Simulation summary

According to SevenNet-l3i5 (machine-learned potential), V3Mo8 in C2/m has a volume of 15.2 Å³/atom. According to MS0, Ruddlesden-Popper Ba2ZrO4 in I4/mmm has a theoretical widest gap near the Fermi level of 3.621 eV and a theoretical gap between filled and empty levels of 3.621 eV. At the HSEsol level, a two-dimensional crystal of rhombohedral HfSn2SiO6 in R3 (2-layer) (remark: doubtful) shows an electron affinity of 2.18 eV. According to PET-OMat-S (machine-learned potential), tetragonal NiHf4Si (101) in P4/mcc (8.0 Å thick layer) has a surface energy of 1.85 J/m2. At the GGA-PBEsol level, a Pb dopant on an In site (Pb_In) (site 2 of 2) in monoclinic SnIn2Ni6Sb in P2 (sublattice concentration 1/6) shows a substitution energy of 0.38 eV. According to HSE, a neutral missing W atom (V_W) (site 2 of 2) in hexagonal MoW4NbC6 in P-6m2 (48-atom supercell, elemental reference states) (remark: doubtful: it includes the strain energy of another functional's geometry) has a formation energy of 6.64 eV. At the GGA-PBEsol level, hexagonal AlPtMn in P6_3/mmc shows a lattice constant a of 4.295 Å, a lattice constant c of 5.287 Å, a density of 10.89 g/cm³, a mean distance to the nearest neighbour of 2.534 Å and a shortest distance between two atoms of 2.480 Å. At the MACE-MPA-0 (machine-learned potential) level, hexagonal Ga5Ba in P6/mmm shows a bulk modulus of 40 GPa.